r2SCAN+rVV10 predicts that V5F12 (P2) has a density of 3.98 g/cm3, a cohesive energy of 5.24 eV atom⁻¹ and a total density of states (TDOS) at EF of 0.154 per eV per atom.
r2SCAN+rVV10 gives Mg6O5(OH)2 (R-3m) a density of 3.31 g/cm3, an energy above the convex hull of competing phases of 11 meV/atom and a cohesive energy of 5.01 eV atom⁻¹.
r2SCAN+U+rVV10 predicts that LiVCl3 (P63/mmc) has a density of 1.89 g/cm3 and an energy above the convex hull of competing phases of 152 meV/atom.
r2SCAN gives Co3In2Sn (P6/mmm) a density of 8.25 g/cm3, an energy above the convex hull of competing phases of 38 meV/atom, a cohesive energy of 3.67 eV atom⁻¹ and a total density of states (TDOS) at EF of 0.56 per eV per atom.
r2SCAN+rVV10 predicts that KBaMg3As3 (P4/nmm) has a density of 3.82 g/cm3, an energy above the convex hull of competing phases of 27 meV/atom and a cohesive energy of 3.24 eV atom⁻¹.
r2SCAN gives EuPd2AuSb (P4/nmm) a density of 10.44 g/cm3, a cohesive energy of 3.95 eV atom⁻¹ and a total density of states (TDOS) at EF of 0.67 per eV per atom.
r2SCAN predicts that KCuAlF6 (P4mm) has a density of 3.41 g/cm3, an energy above the convex hull of competing phases of 45 meV/atom and a cohesive energy of 4.52 eV atom⁻¹.
r2SCAN+D4 gives WO3 (P21/c) a density of 7.41 g/cm3. Experimentally, WO3 (triclinic, P-1) has a density of 7.16 g/cm³.
r2SCAN gives Na2AgCd2O2F3 (P4/nmm) a density of 5.87 g/cm3, an energy above the convex hull of competing phases of 77 meV/atom and a cohesive energy of 3.43 eV atom⁻¹.
r2SCAN predicts that NbReO6 (C2/m) (non-spin-polarized) has a density of 4.79 g/cm3 and a cohesive energy of 6.03 eV atom⁻¹.
r2SCAN predicts that NaMgBO3 (C2/c) has a density of 2.97 g/cm3, an energy above the convex hull of competing phases of -5 meV/atom and a cohesive energy of 5.54 eV atom⁻¹.
r2SCAN predicts that LuRhSe3 (Pnma) has a density of 8.37 g/cm3, an energy above the convex hull of competing phases of 95 meV/atom and a cohesive energy of 4.68 eV atom⁻¹.
r2SCAN gives M'-type LuTaO4 a density of 9.77 g/cm3, an energy above the convex hull of competing phases of -64 meV/atom and a cohesive energy of 7.47 eV atom⁻¹. Experimentally, LuTaO4 (phase not stated) has a density of 9.75 g/cm³.
r2SCAN gives Rb3BaI5 (P63/mmc) a density of 3.21 g/cm3, an energy above the convex hull of competing phases of 112 meV/atom and a cohesive energy of 2.92 eV atom⁻¹.
r2SCAN gives Y2Mn2O5N (Pmn21) a density of 5.85 g/cm3, an energy above the convex hull of competing phases of 88 meV/atom, a cohesive energy of 6.03 eV atom⁻¹ and a total density of states (TDOS) at EF of 0.09 per eV per atom.
r2SCAN predicts that Be2Sb2O7 (P-1) has a density of 5.50 g/cm3 and a cohesive energy of 4.97 eV atom⁻¹.